According to DFT (r2SCAN), C3 Mo2 P3 Ti4 (No. 15) has an elastic stiffness C44 of 198 GPa, an elastic stiffness C55 of 199 GPa, an elastic stiffness C66 of 126 GPa, an elastic stiffness C15 of -1.6 GPa, an elastic stiffness C25 of 0.4 GPa and an elastic stiffness C35 of -3.3 GPa.

According to DFT (r2SCAN), Ti3TaMn (C2/m) has an elastic stiffness C44 of 41.0 GPa, an elastic stiffness C55 of 54.2 GPa, an elastic stiffness C66 of 47.3 GPa, an elastic stiffness C15 of 6.0 GPa, an elastic stiffness C25 of 1.9 GPa and an elastic stiffness C35 of -12.5 GPa.

According to DFT (r2SCAN), As2 Co1 La1 Rh1 (No. 129) has an elastic stiffness C11 of 233 GPa, an elastic stiffness C12 of 82.8 GPa, an elastic stiffness C13 of 104 GPa, an elastic stiffness C33 of 237 GPa, an elastic stiffness C44 of 86.7 GPa and an elastic stiffness C66 of 70.9 GPa.

According to DFT (r2SCAN), Ir1 La1 Ti1 (No. 129) has an elastic stiffness C11 of 145 GPa, an elastic stiffness C12 of 84.5 GPa, an elastic stiffness C13 of 85.3 GPa, an elastic stiffness C33 of 122 GPa, an elastic stiffness C44 of 9.3 GPa and an elastic stiffness C66 of 28.3 GPa.

At the r²SCAN+rVV10 level, C6H4Br2S (No. 14) shows an elastic stiffness C46 of -1.8 GPa.

At the DFT (r2SCAN) level, Ir1 Pd1 Zr2 (No. 11) shows an elastic stiffness C46 of -6.5 GPa.

According to DFT (r2SCAN), Fe13Co3 (P4/mmm) has an elastic stiffness C11 of 269 GPa, an elastic stiffness C12 of 154 GPa, an elastic stiffness C13 of 153 GPa, an elastic stiffness C33 of 266 GPa, an elastic stiffness C44 of 122 GPa and an elastic stiffness C66 of 119 GPa.

At the DFT (r2SCAN) level, Al3 Ba1 Ni2 (No. 63) shows an elastic stiffness C44 of 76.2 GPa, an elastic stiffness C55 of 57.8 GPa and an elastic stiffness C66 of 42.2 GPa.

At the DFT (r2SCAN) level, Re2 U1 (No. 63) shows an elastic stiffness C44 of 9.7 GPa, an elastic stiffness C55 of 31.0 GPa and an elastic stiffness C66 of 46.0 GPa.

At the r²SCAN+rVV10 level, P1 Sb1 (No. 12) shows an elastic stiffness C46 of 0.2 GPa.

At the r²SCAN+U level, F6 Fe1 Ga1 (No. 148) shows an elastic stiffness C15 of -2.9 GPa.

According to DFT (r2SCAN), clinopyroxene ZnSiO3 (C2/c) has an elastic stiffness C46 of 14.3 GPa.

According to DFT (r2SCAN), O9 P3 Pd1 (No. 2) has an elastic stiffness C11 of 70.2 GPa, an elastic stiffness C12 of 9.0 GPa, an elastic stiffness C13 of 21.0 GPa, an elastic stiffness C22 of 51.8 GPa, an elastic stiffness C23 of 4.9 GPa and an elastic stiffness C33 of 72.0 GPa.

According to DFT (r2SCAN), Ag3Zn3Ga2 (C2/m) has an elastic stiffness C44 of 37.3 GPa, an elastic stiffness C55 of 15.6 GPa, an elastic stiffness C66 of 31.2 GPa, an elastic stiffness C15 of -4.1 GPa, an elastic stiffness C25 of -1.3 GPa and an elastic stiffness C35 of -8.1 GPa.

According to DFT (r2SCAN), Sc2 Se3 (No. 167) has an elastic stiffness C11 of 110 GPa, an elastic stiffness C12 of 50.6 GPa, an elastic stiffness C13 of 52.6 GPa, an elastic stiffness C33 of 116 GPa, an elastic stiffness C44 of 40.4 GPa and an elastic stiffness C14 of -5.6 GPa.

According to DFT (r2SCAN), Rh1 Sc2 Sn6 (No. 65) has an elastic stiffness C44 of 38.7 GPa, an elastic stiffness C55 of 48.6 GPa and an elastic stiffness C66 of 41.7 GPa.

According to DFT (r2SCAN), Ca1 O6 Pd3 (No. 65) has an elastic stiffness C11 of 353 GPa, an elastic stiffness C12 of 157 GPa, an elastic stiffness C13 of 101 GPa, an elastic stiffness C22 of 318 GPa, an elastic stiffness C23 of 125 GPa and an elastic stiffness C33 of 267 GPa.

At the r²SCAN+U+rVV10 level, K2MoOCl5 (Pnma) shows an elastic stiffness C11 of 32.1 GPa, an elastic stiffness C12 of 14.6 GPa, an elastic stiffness C13 of 8.8 GPa, an elastic stiffness C22 of 34.0 GPa, an elastic stiffness C23 of 15.5 GPa and an elastic stiffness C33 of 27.4 GPa.

According to DFT (r2SCAN), ferroselite (FeSe2) has an elastic stiffness C11 of 248 GPa, an elastic stiffness C12 of 41.9 GPa, an elastic stiffness C13 of 81.3 GPa, an elastic stiffness C22 of 310 GPa, an elastic stiffness C23 of 38.0 GPa and an elastic stiffness C33 of 246 GPa.

At the r²SCAN+rVV10 level, C14H12Co3N2O12 (No. 2) shows an elastic stiffness C11 of 58.6 GPa, an elastic stiffness C12 of 22.5 GPa, an elastic stiffness C13 of 34.0 GPa, an elastic stiffness C22 of 61.7 GPa, an elastic stiffness C23 of 29.3 GPa and an elastic stiffness C33 of 146 GPa.

According to r²SCAN+rVV10, C6H18Cl4N2Pt (No. 14) has an elastic stiffness C46 of 0.8 GPa.

According to DFT (r2SCAN), TlH3As4O12 (P1) has an elastic stiffness C24 of -7.9 GPa, an elastic stiffness C25 of 0.4 GPa, an elastic stiffness C26 of -3.6 GPa, an elastic stiffness C34 of -3.7 GPa, an elastic stiffness C35 of -10.6 GPa and an elastic stiffness C36 of 5.9 GPa.

According to DFT (r2SCAN), Ca1 P2 Sr1 Zn1 (No. 36) has an elastic stiffness C11 of 131 GPa, an elastic stiffness C12 of 38.9 GPa, an elastic stiffness C13 of 29.6 GPa, an elastic stiffness C22 of 101 GPa, an elastic stiffness C23 of 39.6 GPa and an elastic stiffness C33 of 65.8 GPa.

According to DFT (r2SCAN), MgTiN2 (Pnma) has an elastic stiffness C44 of 155 GPa, an elastic stiffness C55 of 46.1 GPa and an elastic stiffness C66 of 139 GPa.